hexagonal Ba2GaTaO6 in P6_3mc by r2SCAN -> ρ_calc 7.67 g/cm3, energy relative to the most stable decomposition products 15 meV per atom, cohesive energy per atom 6.19 eV per atom
tetragonal BaNb4O6 in P4/mmm by r2SCAN -> ρ_calc 6.96 g/cm3, energy relative to the most stable decomposition products -3 meV per atom, cohesive energy per atom 6.74 eV per atom, D(EF) 0.21 per eV per atom
monoclinic Co3NiGe4 in Pm by r2SCAN -> ρ_calc 8.35 g/cm3, cohesive energy per atom 4.43 eV per atom, D(EF) 0.14 per eV per atom
Pb2Sc5Zr2N6 in P63/mmc by r²SCAN+rVV10 -> ρ_calc 7.02 g/cm3, energy relative to the most stable decomposition products 63 meV per atom, cohesive energy per atom 6.33 eV per atom, D(EF) 0.24 per eV per atom
tetragonal LiIn4Al3As6Te2 in P-4m2 by r²SCAN+rVV10 -> ρ_calc 4.83 g/cm3, energy relative to the most stable decomposition products 27 meV per atom, cohesive energy per atom 3.45 eV per atom
Na2NiGa6Al20O41 in C2/m by r2SCAN -> ρ_calc 4.14 g/cm3, energy relative to the most stable decomposition products 33 meV per atom, cohesive energy per atom 5.93 eV per atom
Cs8USn7I8O48 in C2 by r2SCAN -> ρ_calc 4.79 g/cm3, energy relative to the most stable decomposition products 71 meV per atom, cohesive energy per atom 3.73 eV per atom
Ti2TcAl in Pmma by PBEsol -> ρ_calc 6.08 g/cm3, energy relative to the most stable decomposition products 9 meV per atom, D(EF) 0.35 per eV per atom
cubic Cs2Sr2W3O12 in P2_13, non-spin-polarized by r2SCAN -> ρ_calc 4.60 g/cm3, cohesive energy per atom 5.96 eV per atom
GeSi2O6 in Pbcn by r²SCAN+rVV10 -> ρ_calc 5.12 g/cm3, energy relative to the most stable decomposition products 120 meV per atom, cohesive energy per atom 5.94 eV per atom
Li2ZrTeO6 in R3 by r2SCAN -> ρ_calc 5.10 g/cm3, energy relative to the most stable decomposition products -2 meV per atom, cohesive energy per atom 5.12 eV per atom
trigonal NaLa2S3 in P-3m1 by r2SCAN -> ρ_calc 4.31 g/cm3, cohesive energy per atom 5.18 eV per atom, D(EF) 0.29 per eV per atom